Computed values

LDA on rescaled PBEsol geometries predicts that the (501) surface of Ni [Fm-3m] (unreconstructed, vicinal to (100)) (remark: not checked against measurements) has an electron work function of 5.10 eV. When Ni (Fm-3m) is measured, the work function is 5 eV (approximate value, photoelectric).
r²SCAN gives the Cu₃Sn (011) surface [Pmmn, No. 59] (D0a structure, axes b < c < a, 16.0 Å slab, relaxed in the 1×1 cell, cut between atomic planes 0.61 Å apart, with Cu outermost on both sides) an electron work function of 4.35 eV.
PBEsol predicts that a triangular 10-atom Ti island on the (0001) surface of Ti [P6₃/mmc, No. 194] (no reconstruction, monatomic height, on regular lattice sites, (6×6) surface cell, bounded by A-type steps with square microfacets) has an electron work function of 3.82 eV.
r²SCAN predicts that the IrO₂ (100) surface [P4₂/mnm, No. 136] (rutile form, slab 18.0 Å thick, relaxed with (1×1) periodicity, cleavage between atomic layers separated by 0.53 Å, top and bottom terminated by O) (remark: r2SCAN probably overstates the clean faces' magnetism) has an electron work function of 6.02 eV.
r²SCAN gives cleavage through a sheet of interstitial H in the (100) plane of Ir [Fm3̄m, No. 225] (hydrogen sheet of 27.08 atoms per nm², i.e. 2 per primitive 1×1 cell, uncharged cell, split between atomic planes separated by 1.92 Å, surface then relaxed with the hydrogen on it) an electron work function (of the face with H) of 5.64 eV.
r²SCAN predicts that the TiB₂ (112̄0) surface [P6/mmm, No. 191] (AlB₂ structure type, 16.6 Å relaxed slab, surface cell 1×1, both terminations mixed Ti+B, cleavage between layers 1.51 Å apart) has an electron work function of 4.72 eV. As measured, TiB2 (P6/mmm) has a work function of 4.1 eV (298 K).
r2SCAN+rVV10 gives Ag(111) under 1.5% of biaxial tension an electron work function of 4.48 eV.